Computed values

1. Sc₂InYN₄ (space group #10): PET-OMat-S (machine-learned potential) (remark: without LO-TO splitting) highest Γ-point phonon frequency 593 cm^-1
2. TaNb₅N₆ (space group #187): r²SCAN+SOC formation energy -1.30 eV atom⁻¹
3. K₂ZnGeCl₆ (space group #146), +3% biaxial strain in the (10-10) plane, other dimensions held: B3LYP calculated VBM–CBM gap 5.19 eV
4. Hf₂TaVS₄Se₄ (space group #12): r2SCAN density of electronic states g(E) within roughly 0.4 eV on either side of the Fermi level 0.237 states/eV per atom, spin polarization ratio near the Fermi energy 71.74 %, maximum spin magnetic moment on a single atom 1.795 Bohr magnetons
5. NbRuPdCu (space group #47): HSEsol (remark: without LO-TO splitting) highest Γ-point phonon frequency 245 cm^-1
6. HgI (space group #139): r²SCAN+D3(BJ) min. optical phonon freq. at Γ (imag. as negative) 30.70 cm^-1
7. NbCoNiAl (space group #216), +2% uniaxial strain along [111], other dimensions held: HSE06 calculated VBM–CBM gap 0.00 eV
8. WMo3 (space group Cmmm): HSE06 cell volume per atom 15.5 Å^3/atom
9. Sn2GeSi5 (space group P3m1), -1.6% biaxial strain in the (0001) plane: HSE06 strain energy E_s 7.099 meV/atom, average in-plane stress (tensile positive) -3.058 GPa
10. In₄S₂Te₃Se (space group #1), +1% biaxial strain in the (010) plane: HSE06 calculated VBM–CBM gap 1.91 eV
11. PtPdCuSn (space group I-4m2): vdW-DF2 cell volume per atom 17.6 Å^3/atom
12. In3AlPAs3 (space group R3m), +1.5% uniaxial strain along [1-100]: PBEsol strain energy E_s 1.506 meV/atom, uniaxial normal stress (compression negative) 1.241 GPa